Simulation summary

single rhodium atom adsorbed on the silicon-terminated (001) face of RhSi in the MnP structure, ideal cut, lowest-energy termination | r2SCAN (remark: not checked against measurements; its lowest form is Si vacancy plus Si adatom plus Rh adatom; may depend on the cell's size; may not be converged with the cell's size; this ideal face wouldn't be stable in equilibrium) | effective formation energy with chemical potentials set by the stoichiometric bulk crystal at 300 °C: 0.21 eV
dissociation of adsorbed Si3H8 into SiH3SiHSiH3* and H* on Si-terminated NiSi2(111) | RPBE//rev-vdW-DF2 | TS energy vs. gas-phase reactant: 0.90 eV
cubic RuAl (ruthenium aluminide) [Pm-3m], Ti substituting for Ru | RPBE on r2SCAN geometries (remark: not checked against measurements) | defect formation energy of dissolved Ti, chemical potentials fixed by bulk Ti and bulk Ru: 0.07 eV
B-tantalum(V) oxide, Ru substituting for Ta, in the growth that favours it most, with chemical potentials relative to the elements of -1.39 eV for Ru and -8.07 eV for Ta | r2SCAN with HSE06 band edges (remark: not checked against measurements) | defect formation energy of the +3 charge state for EF at the valence band edge: -2.16 eV | defect formation energy of the +2 charge state for EF at the valence band edge: -1.33 eV | defect formation energy of the +1 charge state for EF at the valence band edge: -0.28 eV | defect formation energy of the 0 charge state for EF at the valence band edge: 1.07 eV | defect formation energy of the -1 charge state for EF at the valence band edge: 3.68 eV | defect formation energy of the -2 charge state for EF at the valence band edge: 6.86 eV
gas-phase dissociative ionization e⁻ + IrCp(CO)2 → Ir(CO)2⁺ + Cp + 2 e⁻ | PBE0-D3(BJ)//ωB97X-D3(BJ) (remark: not checked against measurements; a ground state's spin is unsure) | thermochemical threshold at 0 K: 12.58 eV
amorphous In-Zn-O with In:Zn = 1:2, In atom (neighbours O at 2.00, 2.03, 2.08 and 2.19 Å; nearest metal Zn at 2.82 Å; 2.39 Å from the defect) at an O vacancy (charge +2; the missing O was bonded to 4 In; nearest metals In at 2.4 Å, In at 2.4 Å, In at 2.5 Å, In at 2.7 Å and Zn at 3.0 Å) | LAK on r2SCAN geometries (remark: such values missed their lab check, which had only other elements; a learned potential made the glass; the structure isn't a minimum in HSE06) | ¹¹⁵In nuclear quadrupole coupling constant (C_Q): 346 MHz | electric-field-gradient (EFG) asymmetry η: 0.46
Chevrel-phase YMo6Se8, r2SCAN structure | PBEsol | vF (Fermi-surface average): 1.70 ×10⁵ m/s
clean GaN(10-10) surface, etch step Br2(g) → Br (on 1 Ga) + Br (on 1 N) (Br2 breaking its Br-Br bond), 0.99 nm² cell | HSE06-D3(BJ)//r2SCAN+rVV10 | calculated energy gap Eg of the thin slab with its surface states prior to the reaction: 2.82 eV | slab HOMO energy vs. vacuum before the reaction step: -6.32 eV | position of the slab's lowest empty level prior to reaction, with the vacuum level set to zero: -3.50 eV | calculated band gap of the thin slab at the transition state, including surface states: 2.73 eV | calculated thin-slab band gap including surface states with the products adsorbed: 2.31 eV
amorphous In-Ga-O with In:Ga = 3:1, O atom (bonded to 1 In and 2 Ga; 3.15 Å from the defect) at an O vacancy (charge 0; the missing O was bonded to 4 In; nearest metals In at 1.8 Å, In at 2.2 Å, In at 2.3 Å, In at 2.4 Å and Ga at 3.6 Å) | r2SCAN (remark: not checked against measurements; a learned potential made the glass; with the core hole its sign may differ) | initial-state O 1s core-level binding energy shift relative to the O average in the defect-free film: 0.43 eV | ΔEB(O 1s, initial state) with respect to the same site in the defect-free cell: 0.36 eV
a-SiO2 with 4.1 OH/nm², reaction O-SiCl3* + H2O → O-SiCl2(OH)* + HCl (co-reactant's ligand exchange; following O-H* + SiCl4 → O-SiCl3* + HCl; the grafted Si is bonded to one O of the surface), 1.45 nm² cell | r2SCAN+rVV10 (remark: not checked against measurements; one patch of a glass that a learned potential made) | pre-reaction adsorption energy, negative when bound: -0.55 eV | energy of the separated products relative to the separated reactants: -0.14 eV | E(separated products, best site found) − E(separated reactants): -0.34 eV | energy change from separated reactants to products still adsorbed on the surface: -0.49 eV | desorption energy of the gas-phase product: 0.35 eV
bare (111) face of copper, bis(ethylcyclopentadienyl)ruthenium adsorbed on a full inhibitor layer of diethyl sulfide (bound by Et2S → C4H9S* + ½ H2; 2.7 per nm²), less one molecule per cell,, 1.48 nm² cell | transition-state theory on rev-vdW-DF2//r2SCAN+rVV10 (remark: not checked against measurements; with estimated vibrations) | Arrhenius Ea for molecular desorption at 250 °C: 0.73 eV | log10 of the first-order rate constant for molecular desorption in s⁻¹ at 150 °C: 9.5 | log10 of the first-order rate constant for molecular desorption in s⁻¹ at 250 °C: 11.2 | log10 of the first-order rate constant for molecular desorption in s⁻¹ at 350 °C: 12.3
formation of TiCl* and HCl* from TiCl2* and H* on Al-terminated γ-TiAl(110) | harmonic transition-state theory on r2SCAN+rVV10//rev-vdW-DF2 (remark: the same calculation in rev-vdW-DF2 missed its lab check on barriers; the energy of spin polarization is rev-vdW-DF2's; the slab's lower magnetic state isn't used) | 200 °C forward rate constant per site at unit coverages, log10(k/s⁻¹): -14.3 | 300 °C forward rate constant per site at unit coverages, log10(k/s⁻¹): -9.3 | 400 °C forward rate constant per site at unit coverages, log10(k/s⁻¹): -5.7 | log10 of the reverse rate constant in s⁻¹ at 300 °C, per site at unit coverages: 12.1